{"compound": "dissociative electron capture by gaseous CFI3 to give CFI2⁻ and atomic iodine", "method": "B2GP-PLYP-D3(BJ)//ωB97X-D3(BJ)", "remark": "not checked against measurements", "thermochemical threshold energy at 0 K [eV]": -0.58}
{"compound": "gas-phase ion-pair formation e⁻ + Sc(MeCp)2 → Sc(MeCp)⁺ + MeCp⁻ + e⁻", "method": "r2SCAN-D4//ωB97X-D3(BJ)", "remark": "not checked against measurements", "thermochemical threshold energy at 0 K [eV]": 8.15}